Simulation summary

HSE06+SOC gives hole carriers in cesium cadmium gold sulfide (CsCdAuS2) (Cmme) a S at carrier concentration 1e+18 cm⁻³ and T = 600 K of 640 uV/K, a S at carrier concentration 1e+19 cm⁻³ and T = 600 K of 443 uV/K, a S at carrier concentration 1e+20 cm⁻³ and T = 600 K of 260 uV/K and a S at carrier concentration 1e+21 cm⁻³ and T = 600 K of 111 uV/K.